amorphous InGaZnO4 with 6.9 OH groups/nm², surface O atom (bonded to H and Ga, and to Ti of the adsorbate; 0.9 Å below the adsorbate-free surface's top heavy atom) beside the adsorbed product of the step O-H* + TiCl4 → O-TiCl3* + HCl, coverage 0.86 per nm²
functional: r²SCAN+rVV10
remark: one small patch, and a learned potential made the glass; the surface is metastable, as it has a lower form; the product may have lower forms
d(O–H): 0.97 angstrom
d(O–Ga): 1.94 angstrom
r(O_surf–Ti_ads): 2.03 angstrom

Hf0.5Zr0.5O2:Ga (Pca2₁, 12.5% cation-site substitution, 3.12% of O sites vacant for charge balance), (001) film at 0% biaxial strain, one quasi-random Hf14Zr14Ga4O62 cell, single domain, axis 1 the long one and 3 along the polarization as counted from fluorite
functional: LDA
remark: not checked against measurements
C11: 337 GPa
C22: 369 GPa
C33: 373 GPa
C23: 131 GPa
C13: 112 GPa
C12: 139 GPa

OH-terminated m-HfO2(-111) (terminal OH: 2.3 nm⁻², bridging OH: 2.3 nm⁻²), O atom (bonded to C, and to Hf of the surface) of intact adsorbed tBuCOOH, coverage 0.76 per nm²
functional: PBEsol ΔSCF on r²SCAN+rVV10 geometries
remark: not checked against measurements; at best metastable, as a reacted form is lower
core-level O 1s binding-energy shift (relative to O bonded to C in gaseous tBuCOOH): -0.62 eV

Si, Ge on a lattice site paired with N on a lattice site (Ge_Si–N_Si), charge -1, atom: Si with 1 N at 1.83 Å and 3 Si at 2.35 to 2.43 Å, 1.8 Å from the defect
functional: HSE06 ΔSCF on r²SCAN geometries
remark: such values missed their lab check; one k-point can split like atoms by about 0.3 eV; the frozen core may make Si's shifts 10 to 20% too large
binding-energy shift of the Si 2p photoemission peak from its position in the defect-free material: 0.67 eV

an O vacancy near the interface of Al2O3 on GaN(0001), 3.1 Å into the amorphous Al2O3 from interface 1, the Ga face, (0001), of GaN against Al2O3, at a site bonded to 3 Al, Fermi level at the VBM of GaN, against O2 molecules
functional: HISS
remark: one site in one model; not checked against measurements
E_f (q = +1): 3.59 eV
E_f (q = 0): 6.63 eV

Al3Sc (Pm-3m), Rh replacing Al (Rh_Al)
functional: PBEsol on r²SCAN geometries
remark: not checked against measurements
solution energy of Rh relative to bulk Rh and bulk Al: -1.20 eV

the reaction Ru(C6H6)(chd)* → Ru(cyclo[CCHCHCHCHCH])(chd)* + H* on Ru(0001) precovered with 3.8 CO per nm², 1.59 nm² cell, chd: 1,3-cyclohexadiene
functional: rev-vdW-DF2
remark: this method missed its lab check on clean surfaces' barriers; the clean surface's cell may differ in width
ΔEa,app (covered − clean), with gas-phase reference states: -0.04 eV

gaseous ZnCl2(OH2), name: aquadichlorozinc
functional: ωB97M-V//ωB97X-D3(BJ)
Cl 3p component of the MO emptied upon vertical ionization: 97 %
√⟨r²⟩ of the orbital emptied upon vertical ionization: 2.3 angstrom

gas-phase dissociation SiMe3(OiPr) → SiMe2(OiPr) + CH3
functional: ωB97M-V//ωB97X-D3(BJ)
remark: not checked against measurements
BDE(0 K): 4.06 eV

the gas-phase dissociative electron attachment e⁻ + RhH(PF3)4 → RhH(PF3)3 + PF3⁻
functional: PBE0-D3(BJ)//ωB97X-D3(BJ)
remark: not checked against measurements
reaction threshold energy from thermochemistry at 0 K: 1.62 eV

monoclinic Ga2O3, Mo replacing Ga (Mo_Ga), on the 4i site with 4 O neighbours at a mean 1.85 Å
functional: r2SCAN
molybdenum Bader net charge at a total defect charge of +3: 2.77 e
molybdenum Bader net charge at a total defect charge of +2: 2.52 e
molybdenum Bader net charge at a total defect charge of +1: 2.22 e

bare W(110), reaction Hf(OtBu)4 → C16H35HfO4* + H* (by C-H scission; Hf(OtBu)4 = tetrakis(tert-butoxo)hafnium) at a full inhibitor layer of acetylacetone (enol) (bound by Hacac → C5H7O2* + ½ H2; 2.7 per nm²), less one molecule per cell,, 1.48 nm² cell, gas at 10 Pa
functional: transition-state theory on rev-vdW-DF2//r²SCAN+rVV10
remark: not checked against measurements; its electronic state is in doubt; with estimated vibrations
activation energy of the reaction from the adsorbed state, from the local Arrhenius slope at 250 °C: 0.39 eV
log k (base 10, k in s⁻¹) for the surface reaction from the adsorbed state at 250 °C: 6.0